## isolated Li⁰–Y⁰ atom pair, lowest potential curve found, separated-atom asymptote set to zero
scalar-relativistic PBE0 results
remark: not checked against measurements
V(r = 0.35 Å): 752.3 eV
V(r = 0.4 Å): 547.4 eV
V(r = 0.45 Å): 402.7 eV
V(r = 0.5 Å): 300.7 eV
V(r = 0.6 Å): 176.8 eV
V(r = 0.7 Å): 110.9 eV

## amorphous SiO2 network, one CH4 molecule, most stable site in a single supercell, center 3.38 Å from the nearest unperturbed host atom, shortest guest–host distance d(H–O) = 2.82 Å, static
r2SCAN+rVV10 results
remark: a learned potential made the glass
13th highest harmonic vibrational wavenumber of the guest in the rigid glass: 70 1/cm

## adsorbed SiClCH3 on Co/Si-terminated CoSi(100)
RPBE//rev-vdW-DF2 results
remark: the same calculation in rev-vdW-DF2 missed its lab check
reaction energy of formation from gaseous CH4, SiH4, HCl and H2: -0.65 eV

## amorphous In-Ga-Zn-O (In:Ga:Zn = 5:1:3), O atom (of a hydroxyl; neighbours In at 2.09 Å (which has 6 O), In at 2.15 Å (6 O); H at 1.002 Å; 1.0 Å from the defect) at interstitial H (charge +1; as a hydroxyl; nearest metals In at 2.5 Å, In at 2.5 Å, In at 3.0 Å, In at 3.0 Å and In at 3.0 Å)
r²SCAN results
remark: such values missed their lab check; a learned potential made the glass
¹⁷O quadrupole coupling constant (C_Q): 5.32 MHz
electric field gradient asymmetry parameter: 0.60

## clean Si-terminated PtSi(100) surface (MnP-type structure), slab cut with (Si) as the second layer, 0.81 Å beneath the top one, primitive surface mesh
r²SCAN results
remark: not checked against measurements
probability of electron reflection into another band: 0.16

## amorphous In-Ga-Zn oxide (In:Ga:Zn = 1:3:2), In atom (neighbours O at 2.09, 2.14, 2.16, 2.17 and 2.26 Å; nearest metal Zn at 3.03 Å; 5.8 Å from the defect) at an O vacancy holding one H (charge 0; as H on metal; the missing O was bonded to 2 Ga and 1 Zn; nearest metals Ga at 1.7 Å, Zn at 2.0 Å, Ga at 2.8 Å, Ga at 3.3 Å and Ga at 3.3 Å)
HSE06 on r2SCAN geometries results
remark: not checked against measurements; a learned potential made the glass; it may ionize in a larger cell; this method's Ga and In couplings were 30 to 70% too small in two measured radicals; the isotropic part lacks core polarization; this form is never the stable one in HSE06
isotropic hyperfine parameter a for In-115: 54.7 MHz
smallest-magnitude eigenvalue of the In-115 hyperfine matrix: 54.1 MHz
¹¹⁵In hyperfine interaction along the principal axis of second-strongest coupling: 54.6 MHz
principal value of A(¹¹⁵In) with the largest magnitude: 55.5 MHz

## the aqueous cleavage of the Zr-O bond of Zr(OH)3-OZr(OH)3 (a cluster model of ZrO2) by NH3, 3 further explicit waters, etchant at 1 mol/L, a path on which the metal first binds the new group
PBE0-D3(BJ)/SMD//B3LYP-D4 results
remark: this method missed its lab check; includes the metal's uptake of water; the metal may hold too few waters; forms with a further bridge, which can be much lower, were left out
Gibbs free energy of association of the separated reactants into the reactant complex at 25 °C: -37.9 kJ mol⁻¹
ΔG_TS1 relative to the sum of the isolated reactants (Zr–N bond making, T = 25 °C): -19.7 kJ mol⁻¹
free energy at 25 °C of the intermediate with the bond unbroken and a new non-aqua ligand on the metal centre, relative to the isolated reactants: -65.2 kJ mol⁻¹
Gibbs free energy of TS2 (Zr–O bond cleavage) relative to the separated reactants at 25 °C: -7.7 kJ mol⁻¹
Gibbs energy ΔG of the post-reactive complex relative to the reactants at infinite separation (25 °C): -25.9 kJ mol⁻¹

## one Fe atom on free-standing monolayer 1H-WSe2 with two neighbouring Se vacancies in the upper face
rev-vdW-DF2 on r2SCAN+rVV10 geometries results
remark: the same calculation in r2SCAN+rVV10 missed its lab check
E_b at the lowest-energy site, relative to the free atom (positive = bound): 4.09 eV
penetration transition-state energy vs. free atom: -1.59 eV
ΔE at the most stable site, relative to an adatom on the defect-free sheet: -2.55 eV
energy at the through-sheet saddle point with respect to an adatom on the defect-free sheet: -0.06 eV

## acid hydrolysis of the Si-O bond in the silicon oxynitride cluster model Si(OSiH3)2(NH2)-OSiH3 by aqueous H3O⁺, 3 additional explicit water molecules, 1 M etchant, associative mechanism
LC-ωPBE-D3(BJ)/SMD//B3LYP-D4 results
remark: this method missed its lab check
Gibbs free energy of association of the separated reactants into the reactant complex at 25 °C: 5.1 kJ mol⁻¹
ΔG_TS1 relative to the sum of the isolated reactants (Si–O bond making, T = 25 °C): 19.0 kJ mol⁻¹
G_rel of the 1st intermediate (adduct, T = 25 °C, referenced to separated reactants): 2.8 kJ mol⁻¹
Gibbs free energy change from the isolated reactants to the second transition state (hydrogen transfer) at 25 °C: 11.3 kJ mol⁻¹
second-intermediate free energy referenced to the free reactants (adduct, 25 °C): 8.7 kJ mol⁻¹
ΔG(separated reactants → adduct IM3) at 25 °C: 15.2 kJ mol⁻¹

## dimerized Si(100)-(2×1) slab with one Si–OH and one Si–H bond per dimer (all Si–OH on the same side of the row), band of the bend of OH bonded to Si (one mode per cell) at the reacting site before the step O-H* + SiMe3(NMe2) → O-SiMe3* + HNMe2, 1.2 nm² surface cell
r2SCAN+rVV10 results
participation of the named motion in the band: 78 %

## fcc Rh(111) with a single Si adatom per supercell, 100 Å² surface supercell
PBEsol + Boltzmann transport results
remark: the same calculation in r2SCAN missed its lab check
diffusivity of surface scattering, 1 - p (0 if perfectly specular): 0.740
thickness-normalized surface resistivity contribution, Δρ·t per surface, thick film: 3.86 μΩ cm nm
diffuse scattering cross-section per defect, σ_diff: 11.8 Å²
added resistivity × thickness versus the clean surface, scaled to one defect per nm²: 0.61 μΩ cm nm

## polar orthorhombic (Pca21) HfO2 with Al on 6.25% of the cation sites, Si on 3.12% of the cation sites and compensating vacancies on 1.56% of the O sites, stress-free, one quasi-random Hf29Al2SiO63 cell, single domain, axis 1 the long one and 3 along the polarization as counted from fluorite
r²SCAN results
remark: not checked against measurements
stiffness coefficient C44: 75 GPa
stiffness coefficient C55: 17 GPa
stiffness coefficient C66: 86 GPa

## Si on an outer site of N in free-standing monolayer MoSi2N4
r2SCAN+rVV10 results
remark: a shallow level, mostly set by the cell's size; depends on the cell's size; such values missed their lab check
trap level E_t − E_v (0/−): 0.37 eV
trap depth E_c − E_t (0/−): 1.53 eV
(0/-1) charge transition level relative to the vacuum level: -5.10 eV

## Ir(111) with a quarter monolayer of O adsorbed at fcc hollows in a (2×2) pattern, C atom (in CH3; bonded to 3 H, and to O of the surface) of reacted AlMe2(OiPr) (split into C4H10AlO (on Ir and O) and CH3 (on O)), θ = 0.98 nm⁻²
RPBE ΔSCF on r2SCAN+rVV10 geometries results
remark: its lab check passed, but had no case like this; other products may be lower
C 1s BE (vs. E_F, one-point calibration to experiment): 285.58 eV

## Al occupying Sc sites at the coincidence-lattice interface of Al3Sc(111) against Ta-terminated TaN(0001) (WC structure), 1 antisite/0.87 nm², 1:4 surface-cell match, twist angle 0°, strain in TaN of -1.6% and -1.6%
RPBE results
remark: not checked against measurements; an idealized interface, with no sites tried inside the TaN
segregation energy at the most stable site, relative to a substitutional site in bulk Al3Sc (negative = favorable segregation): -0.71 eV

## gas-phase elimination of atomic fluorine from FCN⁺ yielding CN⁺, parent molecule: cyanogen fluoride
ωB97M-V//ωB97X-D3(BJ) results
remark: not checked against measurements
dissociation energy at 0 K: 6.29 eV

## the reaction SiI* + H* → HI* + Si* on Ni/Si-terminated NiSi(111)
optB88-vdW//rev-vdW-DF2 results
remark: the same calculation in rev-vdW-DF2 missed its lab check
energy barrier measured from the isolated adsorbed reactants: 1.67 eV

## extra Sn atom in organosilicate glass (SiCOH), CH2 bridge fraction 25%, ε_F = E_g/2, referenced to the VBM
HSE06 on r2SCAN geometries results
remark: not checked against measurements; the glass is a bond-switching model; no lower charge was tried
minimum-energy charge state q: 0.00 e

## the gas-phase ion-pair formation e⁻ + GeCl2Br → GeCl2⁺ + Br⁻ + e⁻
ωB97M-V//ωB97X-D3(BJ) results
remark: not checked against measurements
thermodynamic threshold (T = 0 K): 8.16 eV

## beta-Si3N4, complex of a carbon-for-nitrogen substitution and a phosphorus-for-silicon substitution, energetically preferred configuration in each charge state
HSE06 results
remark: not checked against measurements
relaxation volume for q = +1, E_F at the VBM: 0.9 Å³
trace of the relaxation volume tensor for q = +1, E_F at the CBM: 3.1 Å³

## amorphous form of InGaZnO4, Ga atom (bonded to 4 O at 1.80 to 1.87 Å), pristine structure from quench run 3
r2SCAN with semicore states results
remark: such values missed their lab check; a learned potential made the glass
C_Q(⁷¹Ga): 17.9 MHz

## gaseous Si(SiCl3)Cl2, name: dichloro(trichlorosilyl)silicon
ωB97M-V//ωB97X-D3(BJ) results
weight of Si-centered 3p orbitals in the relaxed anion's excess-electron orbital: 42 %
weight of Cl-centered 3p orbitals in the relaxed anion's excess-electron orbital: 28 %
weight of Si-centered 3s orbitals in the relaxed anion's excess-electron orbital: 25 %
added-electron orbital character not attributable to occupied free-atom shells (geometry-optimized anion): 4 %
√⟨r²⟩ of the excess-electron orbital at the anion's equilibrium structure: 2.1 Å

## Ta in place of one Mo atom 2.3 Å below the stepped Mo(321) surface
rev-vdW-DF2 results
perpendicular height of tantalum measured from the outermost atoms of the clean surface: -2.33 Å
displacement Δr of Ta from its nominal lattice site: 0.00 Å
Ta–Mo NN distance: 2.61 Å
Bader effective charge of Ta: 0.64 e
greatest distance moved by a host atom: 0.10 Å

## amorphous In-Ga-Zn-O (In:Ga:Zn = 1:1:2), In atom (neighbours O at 2.03, 2.05, 2.14, 2.16 and 2.62 Å; nearest metal Zn at 3.12 Å; 4.28 Å from the defect) at an O vacancy (charge +1; the missing O was bonded to 2 Ga and 1 Zn; nearest metals Ga at 1.9 Å, Zn at 2.6 Å, Ga at 2.9 Å, Zn at 3.1 Å and Zn at 3.2 Å)
r²SCAN results
remark: a learned potential made the glass; this form is never the stable one in HSE06
s-orbital spin population in the atom's PAW sphere: 0.002 electrons
spin-up minus spin-down p occupancy of the atom's PAW sphere: 0.001 electrons
local d spin magnetization in the PAW sphere: 0.000 electrons

## gaseous SiHBr3⁺, doublet, cation of: tribromosilane
ωB97X-D3(BJ) results
minimum Hirshfeld spin population on any Br atom: 0.00
most positive spin population of an individual bromine atom from Hirshfeld analysis: 0.50

## the reaction NH3* + F* → NH2* + HF* on Co(0001)
optB88-vdW//rev-vdW-DF2 results
remark: the same calculation in rev-vdW-DF2 missed its lab check
energy barrier measured from the isolated adsorbed reactants: 0.87 eV

## an isolated pair of neutral P and Se atoms, lowest electronic state found, positive if the Se end is positive
scalar-relativistic r2SCAN results
μ(R = 0.5 Å): -1.37 D
μ(R = 0.6 Å): 0.06 D
μ(R = 0.7 Å): 1.55 D
μ(R = 0.8 Å): 1.73 D
μ(R = 0.9 Å): 1.69 D
μ(R = 1 Å): 1.51 D

## gaseous AlMe(tBu), name: (tert-butyl)(methyl)aluminium
ωB97X-D3(BJ) results
zero-point energy correction: 4.252 eV

## 3C-SiC [F-43m], Sb on C's site, in the growth that favours it most, with chemical potentials relative to the elements of 0 eV for Sb and -0.59 eV for C
r2SCAN with HSE06 band edges results
remark: not converged with the cell's size; not checked against measurements
formation energy in the +1 charge state with the Fermi level at the valence band maximum: 4.81 eV
E_form (E_F at midgap): 5.92 eV

## aqueous conversion of [Ta(O2)(OH)3(H2O)2] (distorted pentagonal bipyramidal, singlet, ligand bound by 2 O) to [Ta(O2)(OH)3(H2O)] (octahedral, singlet, ligand bound by 2 O), balanced by liquid water; ligand, in any protonation state: peroxide
ωB97M-V/SMD//B3LYP-D4 with no outer waters results
remark: not checked against measurements
ΔG⦵ at 25 °C: 9.9 kJ mol⁻¹

## 78° (1 -2 11)/(6 1 -11) asymmetric grain boundary in Os2Al3-type Ru2Al3
r²SCAN results
site-to-nucleus distance of the largest interstitial site: 2.11 Å

## N loss from adsorbed MoONCl to give MoOCl* and N* on β-Mo2N(001) with Mo/N termination
harmonic transition-state theory on optB88-vdW//rev-vdW-DF2 results
remark: the same calculation in rev-vdW-DF2 missed its lab check on barriers
log10 of the rate constant of the forward reaction in s⁻¹ at 200 °C: 0.3
log10 of the rate constant of the forward reaction in s⁻¹ at 300 °C: 2.5
log10 of the rate constant of the forward reaction in s⁻¹ at 400 °C: 4.0
base-10 logarithm of the per-site reverse rate constant in s⁻¹ at 300 °C and unit coverages: 0.6